With DFT (r2SCAN), we obtain for LiGeNbO5 [Pnma] a density of 4.28 g/cm³, an energy above competing phases of 5 meV/atom and a cohesive energy of 5.69 eV/atom.

Calculations on hexagonal Ni<sub>6</sub>GeAs<sub>2</sub> [No. 189] with DFT (r2SCAN) yield a density of 8.74 g/cm³, a cohesive energy of 4.41 eV/atom and a states at Fermi level of 0.623 per eV per atom.

With DFT (r2SCAN), we obtain for trigonal Sn<sub>4</sub>Pt<sub>3</sub>Pd [No. 164] a volume of 20.3 Å³ per atom.

With DFT (r2SCAN), we obtain for a (0 1 -1)-oriented surface of triclinic Mo<sub>6</sub>LiNa<sub>3</sub>Se<sub>8</sub> [No. 2] a surface energy of 0.43 J/m².

With DFT (r2SCAN), we obtain for hexagonal Ti<sub>2</sub>BP [No. 194] a volume of 13.5 Å³ per atom.

Calculations on monoclinic Ga<sub>3</sub>Ni<sub>2</sub> [No. 8] with DFT (r2SCAN) yield a shear modulus of 66 GPa and a Young's modulus of 170 GPa.

Calculations on a H interstitial (H<sub>i</sub>) in monoclinic Co<sub>2</sub>FeGe<sub>4</sub> [No. 12] with DFT (r2SCAN) yield a change of the cell's net moment with one H atom added of 1 μB.

With r2SCAN+rVV10, harmonic, we obtain for tetragonal Ba<sub>3</sub>Ge<sub>2</sub>Si<sub>2</sub>Te [No. 121] a lowest optical phonon at Γ (negative if imaginary) by r2SCAN of 22 cm⁻¹, a highest phonon at Γ without the LO shift by r2SCAN of 480 cm⁻¹, a lowest phonon among the waves that double the cell (negative if imaginary) by r2SCAN of 24 cm⁻¹, a most imaginary phonon (negative, or 0 if there is none) by r2SCAN of 0 cm⁻¹, a top of the phonon spectrum by r2SCAN of 480 cm⁻¹ and a mean phonon frequency by r2SCAN of 133 cm⁻¹.

With DFT (r2SCAN), we obtain for orthorhombic Al<sub>2</sub>MgSiN<sub>4</sub> [No. 31] a volume of 10.5 Å³ per atom.

With DFT (r2SCAN), we obtain for a (3 3 1)-oriented surface of cubic Be<sub>15</sub>Co<sub>8</sub>Ti<sub>6</sub> [No. 225] a surface energy of 2.56 J/m².

Calculations on rhombohedral V<sub>2</sub>HfC<sub>2</sub> [No. 166] with DFT (r2SCAN) yield a shear modulus of 115 GPa and a Young's modulus of 294 GPa.

With DFT (r2SCAN), we obtain for the (101) surface of beta-UO2(SO4) [P21/c] an ionization potential of 8.48 eV.

With SCAN, we obtain for orthorhombic Ba<sub>4</sub>Sb<sub>2</sub>O [No. 63] a density of 5.27 g/cm³.

Calculations on monoclinic Sr<sub>7</sub>Si<sub>21</sub>N<sub>32</sub> [No. 6] with DFT (r2SCAN) yield a Young's modulus of 254 GPa.

Calculations on an isolated Cu solute atom in cubic Co<sub>2</sub>Ta<sub>4</sub>C [No. 227] with DFT (r2SCAN) yield a heat of solution of Cu of 0.04 eV, a heat of solution of Cu at saturation of 0.04 eV, a change of volume by one atom of Cu of 1.0 Å³ and an excess of the heat at saturation over that from the element of 0.00 eV.

With hybrid DFT (HSE06), we obtain for monoclinic NbKrF<sub>7</sub> [No. 14] a calculated least direct gap of 5.49 eV.